Simulation summary

According to HSE06-D3//r2SCAN+rVV10, CO2 on fluorinated β-phase Ga2O3(010) with terminal and bridging F densities of 2.9 and 8.7 nm⁻² (adsorbed as the whole molecule, 0.73 per square nanometre) (remark: not checked against measurements; the surface is metastable, as it has a lower form) has an adsorption energy (negative if bound) of -0.53 eV. At the transition-state theory on ωB97M(2)//PBE0-D3(BJ) level, the gas-phase reaction GeMe3(NEt2) → GeHMe3 + EtN=CHMe (remark: not checked against measurements) shows a log10 of the high-pressure rate constant in s⁻¹ (200 °C) of -22.0, a log10 of the high-pressure rate constant in s⁻¹ (300 °C) of -15.8 and a log10 of the high-pressure rate constant in s⁻¹ (400 °C) of -11.4. According to B3LYP-D4/C-PCM with no outer waters, VOF2(OH)(H2O)⁻ (aq) (distorted trigonal bipyramidal, doublet) has a highest harmonic wavenumber of 3817 cm-1. At the PBEsol (partly with r2SCAN force constants) + T-matrix and Boltzmann transport level, iron in an interstitial position (Fe(i)) in cubic diamond (C) (charge state +1, 1 unpaired electron, free-carrier scattering neglected, defect concentration 1 × 10²⁰ cm⁻³) (remark: the same calculation in r2SCAN missed its lab check on dopants that give free carriers; leaves out scattering by the defect's spin or reorientation; from a small supercell, whose images affect the defect strongly) shows a reduction of the lattice thermal conductivity at 300 K of 82 % and an added thermal resistivity at 300 K of 2.0 m K/kW. According to rev-vdW-DF2, an adlayer of CoCp on Co/Si-terminated CoSi(100) (A = 1.56 nm²) has a work function (3.2 per nm²) of 4.00 eV, a mean Bader charge per adsorbate (3.2 per nm²) of -0.29 e, a work function (3.8 per nm²) of 3.92 eV and a mean Bader charge per adsorbate (3.8 per nm²) of -0.31 e. According to rev-vdW-DF2, the Al(CH3)Cl2/Mo(321) adsorption system (remark: this method missed its lab check on binding energies; some starts fell apart, so it may be short-lived) has a harmonic free energy of adsorption at 10 Pa (200 °C) of -1.76 eV, a harmonic free energy of adsorption at 10 Pa (300 °C) of -1.48 eV and a harmonic free energy of adsorption at 10 Pa (400 °C) of -1.21 eV. According to r2SCAN+rVV10//rev-vdW-DF2, atomic carbon adsorbed as a layer on Ni/Si-terminated NiSi(111) (A = 1.16 nm²) (remark: not checked against measurements; the surface itself rearranges) has a mean formation energy per adsorbate (6.9 per nm², against CH4(g) and H2(g)) of 2.12 eV, a mean formation energy per adsorbate (8.6 per nm², against CH4(g) and H2(g)) of 2.15 eV, a mean formation energy per adsorbate (9.5 per nm², against CH4(g) and H2(g)) of 2.23 eV and a mean formation energy per adsorbate (10.4 per nm², against CH4(g) and H2(g)) of 2.29 eV. According to PBEsol, diffusion of the Al self-interstitial along the coincidence interface of Al3Sc(111) with N-terminated WC-type TaN(0001) (coincidence-site match of 1:4 surface cells, θ = 0°, TaN strain -1.6%, -1.6%) (remark: the same calculation in r2SCAN missed its lab check; an idealized interface) has a segregation energy from the same defect in bulk Al3Sc (negative if bound) of -0.57 eV. According to a collision-limit estimate on ωB97M(2)//PBE0-D3(BJ), the gas-phase reaction SnCl3(NEt2) → SnCl3 + NEt2 (remark: not checked against measurements) has a log10 of an upper bound on the high-pressure rate constant in s⁻¹ (200 °C) of -8.9, a log10 of an upper bound on the high-pressure rate constant in s⁻¹ (300 °C) of -3.9 and a log10 of an upper bound on the high-pressure rate constant in s⁻¹ (400 °C) of -0.4. According to HSE06, CsCl-type LiPd (Pm-3m) (r2SCAN structure) has a ballistic conductance per area (across the (001) plane) of 0.667 ×10¹⁵ S/m², a ballistic conductance per area (across the (110) plane) of 0.690 ×10¹⁵ S/m² and a ballistic conductance per area (across the (111) plane) of 0.732 ×10¹⁵ S/m². At the HSE06 level, F on O's site next to N on O's site in HfZrO4 (Pc) (an ordered alloy, in its lowest form at each charge) (remark: the supercell may bias an open shell's anisotropy; not checked against measurements) shows a slope of the formation energy with tensile biaxial strain in the (001) plane (charge -1, Fermi level at the valence band top) of -44 meV/% and a slope of the formation energy with tensile strain under uniaxial stress along [100] (charge -1, Fermi level at the valence band top) of 29 meV/%. According to transition-state theory on optB88-vdW//r2SCAN+rVV10, the reaction HfCl4 → HfCl3* + Cl* at a full inhibitor layer of butanethiol (bound by BuSH → C4H9S* + H*; 2.5 per nm²) on bare TiC(100) (1.21 nm² cell, gas at 10 Pa) (remark: not checked against measurements; an unconfirmed saddle; with estimated vibrations) has a Arrhenius activation energy of the reaction from the adsorbed state (250 °C) of 0.93 eV, a log10 of the rate constant of the reaction from the adsorbed state in s⁻¹ (250 °C) of 4.2, a log10 of the reverse rate constant in s⁻¹ (250 °C) of 10.1 and a log10 of the forward rate per site in s⁻¹, ignoring the reverse reaction (250 °C) of 3.8. According to transition-state theory on ωB97M-V//r2SCAN+rVV10, the reaction N-H* + HfCl4 → N-HfCl3* + HCl at a full inhibitor layer of acetic acid (bound by AcOH + NH2* → C2H3O2* + NH3; 4.3 per nm²), less one molecule per cell, on amorphous Si3N4 with surface densities of 4.3 NH2 and 4.3 NH per nm² (1.16 nm² periodic slab, gas held at 10 Pa) (remark: not checked against measurements; its edge-sharing tetrahedra may be unusually reactive; one patch of a glass that a learned potential made; the slab has a lower form; with estimated vibrations) has a log10 of the net rate per site in s⁻¹, ignoring competing reactions (150 °C) of -6.3, a log10 of the net rate per site in s⁻¹, ignoring competing reactions (250 °C) of -2.6 and a log10 of the net rate per site in s⁻¹, ignoring competing reactions (350 °C) of 0.0. At the rev-vdW-DF2//r2SCAN+rVV10 level, the reaction [C2H3O2]* + Mo(CO)6 → [C2H3O2]Mo(CO)5* + CO at a full inhibitor layer of acetic acid (bound by AcOH → C2H3O2* + ½ H2; 7.4 per nm²), less one molecule per cell, on clean W(110) surface (supercell area of 1.48 nm²) (remark: not checked against measurements) shows a reaction energy (from the separated reactants to the adsorbed products) of 0.89 eV and a reaction energy (from the separated reactants to the separated products) of 1.01 eV. At the B2GP-PLYP-D3(BJ)//ωB97X-D3(BJ) level, the OH⁻ + TaF fragmentation channel in DEA to gaseous TaF(OH) (remark: not checked against measurements; a ground state's spin is unsure; spin-contaminated) shows a thermochemical threshold energy at 0 K of 3.83 eV. According to r2SCAN, nickel in an interstitial position (Ni(i)) in 4H-SiC (P6_3mc) (ground-state configuration in each charge state) (remark: not checked against measurements) has a lowest principal value of the elastic dipole (positive if it expands the crystal) (charge +1, Fermi level at the valence band top) of 10.3 eV, a middle principal value of the elastic dipole (positive if it expands the crystal) (charge +1, Fermi level at the valence band top) of 13.1 eV and a highest principal value of the elastic dipole (positive if it expands the crystal) (charge +1, Fermi level at the valence band top) of 15.5 eV. At the HSE06 + Boltzmann transport with a constant mean free path level, Y4PtGa12 (Im-3m) (r2SCAN structure) (remark: the same calculation in r2SCAN missed its lab check) shows an ordinary weak-field Hall coefficient at 295 K (negative if electron-like) of 2.88 ×10⁻¹⁰ m³/C. According to ωB97M-V/SMD//B3LYP-D4, the aqueous cleavage of the Si-O bond of SiF3-OSi(NH2)3 (a cluster model of silicon oxynitride) by HF2⁻ (3 further explicit waters, etchant at 1 mol/L, associative path) (remark: this method missed its lab check) has an electronic energy of the reactant complex relative to the separated reactants of -48.3 kJ/mol, an electronic energy of the first intermediate relative to the separated reactants (adduct) of -105.7 kJ/mol, an electronic energy of the second transition state relative to the separated reactants (Si-F forms) of -74.9 kJ/mol, an electronic energy of the second intermediate relative to the separated reactants (adduct) of -118.3 kJ/mol, an electronic energy of the third transition state relative to the separated reactants (3 H transfers) of -90.6 kJ/mol and an electronic energy of the third intermediate relative to the separated reactants (adduct) of -130.4 kJ/mol. According to r2SCAN+rVV10, AlMe3 adsorbed on Si(100)-(2×1), with one Br on each dimer atom (coverage 0.85 per nm², intact) (remark: at best metastable, as a reacted form is lower in r2SCAN+rVV10) has a shortest bond from adsorbate Al to surface Br of 3.06 Å and a largest change in Al-C bond length on adsorption of 0.012 Å. According to B2GP-PLYP-D3(BJ)//ωB97X-D3(BJ), the gas-phase ion-pair formation e⁻ + MoCl3(PMe3)2 → MoCl2(PMe3)2⁺ + Cl⁻ + e⁻ (remark: not checked against measurements; a ground state's spin is unsure) has a thermochemical threshold energy at 0 K of 6.03 eV. According to HSE06 on r2SCAN geometries, an O atom (bonded to 2 Ga and 1 Zn; to 2 Ga and 2 Zn without the defect; 3.64 Å from the defect) at an O vacancy holding two H (charge 0; as two H on metals; the missing O was bonded to 1 In, 2 Ga and 1 Zn; nearest metals Ga at 1.8 Å, Ga at 2.1 Å, In at 2.1 Å, Zn at 2.6 Å and Zn at 3.6 Å) in amorphous InGaZnO_x (In/Ga/Zn molar ratio 1/2/1) (remark: such values missed their lab check; a learned potential made the glass) has a quadrupole coupling C_Q of ¹⁷O of 3.76 MHz. At the HSE06 on r2SCAN geometries level, an O atom (bonded to 2 In and 1 Ga at 1.81 to 2.09 Å) in amorphous InGaZnO_x (In/Ga/Zn molar ratio 2/2/1) (melt-quench model no. 2, without defects) (remark: such values missed their lab check; a learned potential made the glass) shows a quadrupole coupling C_Q of ¹⁷O of 5.50 MHz. At the ωB97M-V//ωB97X-D3(BJ) level, the gas-phase dissociative electron attachment e⁻ + AlMe3(C2H4) → AlMe3⁻ + C2H4 (remark: not checked against measurements) shows a thermochemical threshold energy at 0 K of 0.50 eV. According to HSE06, Sb on N's site in wurtzite GaN (P63mc) (charge +1, spin 1/2, about C1 symmetry, nucleus: N with 4 Ga at 1.91 to 1.98 Å, 3.26 Å from the atom with the most spin) has a net p spin on the atom (in its PAW sphere) of 0.062 electrons. According to r2SCAN ΔSCF on r2SCAN+rVV10 geometries, an As atom (bonded to 3 H, and to Zn of the surface) of intact adsorbed AsH3 on InGaZnO4 (amorphous, bare surface) (areal coverage of 0.86 per square nanometer) (remark: not checked against measurements; one small patch, and a learned potential made the glass) has a core-level As 3d5/2 binding-energy shift (relative to As bonded to 3 H in gaseous AsH3) of 0.72 eV, an initial-state part of the As 3d5/2 shift (relative to As bonded to 3 H in gaseous AsH3) of 2.33 eV and a final-state (screening) part of the As 3d5/2 shift (relative to As bonded to 3 H in gaseous AsH3) of -1.61 eV. At the transition-state theory on rev-vdW-DF2//r2SCAN+rVV10 level, HfCl4 adsorbed on a full inhibitor layer of aniline (bound by aniline + OH* → C6H6N* + H2O; 3.6 per nm²) on native oxide of Co metal (wurtzite CoO(0001) model, 5.7 bridging OH groups per nm²) (supercell area of 1.40 nm²) (remark: not checked against measurements; this method nearly closes the oxide's gap; with estimated vibrations) shows a Arrhenius activation energy of molecular desorption (250 °C) of 2.25 eV, a log10 of the rate constant of molecular desorption in s⁻¹ (150 °C) of -8.9, a log10 of the rate constant of molecular desorption in s⁻¹ (250 °C) of -3.8 and a log10 of the rate constant of molecular desorption in s⁻¹ (350 °C) of -0.3. According to PBE0-D3(BJ), gaseous Mo(iPr-amd)3 (iPr-amd: N,N'-diisopropylacetamidinato) has a shortest Mo-N distance (centre to ligand) of 2.158 Å, a longest Mo-N distance (centre to ligand) of 2.185 Å, an intrinsic atomic orbital charge on the central Mo of 1.20 e and a Bader charge on the central Mo of 1.84 e. According to transition-state theory with Eckart tunneling on r2SCAN-D4//ωB97X-D3(BJ), the ligand-exchange pathway from SiCl(CH3)3 + AlH3 to SiH(CH3)3 + AlH2Cl in the gas phase (remark: not checked against measurements) has a log10 of the rate constant in cm³ molecule⁻¹ s⁻¹ (100 °C, high-pressure limit) of -13.8, a log10 of the rate constant in cm³ molecule⁻¹ s⁻¹ (200 °C, high-pressure limit) of -13.8, a log10 of the rate constant in cm³ molecule⁻¹ s⁻¹ (300 °C, high-pressure limit) of -13.8 and a log10 of the rate constant in cm³ molecule⁻¹ s⁻¹ (400 °C, high-pressure limit) of -13.7. According to HSE06, Cl_i defect in amorphous In-Ga-Zn oxide, cation ratio In:Ga:Zn = 10:1:1 (at a site where it rests at charge -1 as a chloride ion, with Cl bonded to Ga at 2.30 Å, In at 2.79 Å, In at 2.90 Å, In at 2.93 Å, Fermi level at the conduction band minimum, against ½Cl2) (remark: a learned potential made the glass; not checked against measurements; one site in one model; includes a lasting rearrangement of the glass) has a formation energy (charge -1) of -0.36 eV. At the ωB97M-V//ωB97X-D3(BJ) level, gaseous SiH3(SH) (name: (sulfanyl)silane) (remark: not checked against measurements) shows a vertical ionization energy of 9.95 eV and an adiabatic ionization energy of 9.66 eV. At the HSE06 level, V_O defect in the interface region of a-HfO2 on a-Al2O3 (d = 0.5 Å from interface 2 into a-Al2O3, first shell 2 Al / 1 Hf) (remark: one site in one model) shows a net spin moment (charge state +1) of 1 μB, a shortest distance across the vacancy, Al-Hf (charge state +1) of 3.10 Å and a largest Hirshfeld spin of one atom, on Al (charge state +1) of 0.39 μB. According to rev-vdW-DF2, NbCl5 adsorbed on bare Rh(111) (coverage 1.01 per nm², reacted: split into NbCl4 (on Rh) and Cl (on Rh), 1 Nb-Cl bond opened) (remark: the same calculation in r2SCAN+rVV10 missed its lab check; other products may be lower) has a reactive adsorption energy from the gas (negative if exothermic) of -3.75 eV.